r2SCAN+D3(BJ) predicts that a neutral vacancy on the lanthanum sublattice (site 1 of 5) in La12Y3In [P4/mmm, #123] (pure-element reservoirs, 32-atom supercell) (remark: doubtful: the cells may differ in a second way, such as a distortion that only some of them made, so their differences needn't come from the stated change) has a defect formation energy of 1.2 eV.
MACE-MPA-0+D3(BJ) (machine-learned potential) gives neutral copper at an interstitial site in Ga2PbBr6 [R3, #146] (pure-element reservoirs, 36-atom supercell) a defect formation energy of 1.4 eV.
PET-OMat-S (machine-learned potential) predicts that a neutral vacancy on the zirconium sublattice (14-fold site) in Zr4RhCu3 [R-3m, #166] (pure-element reservoirs, 32-atom supercell) has a defect formation energy of 1.8 eV.
HSE06 predicts that a neutral vacancy on the gold sublattice in Ca2AuCu [P4/mmm, #123] (pure-element reservoirs, 32-atom supercell) (remark: doubtful: it includes the strain energy of another functional's geometry) has a defect formation energy of 1.5 eV.